According to r2SCAN+rVV10, HfP (11-22) (P-6m2, #187) has a vacuum work function of 3.9 eV. At the r2SCAN+rVV10 level, FeSbSe (010) (P2_1/c, #14) shows an electron affinity (semilocal DFT) of 4.35 eV and an ionization potential (semilocal DFT) of 5.07 eV.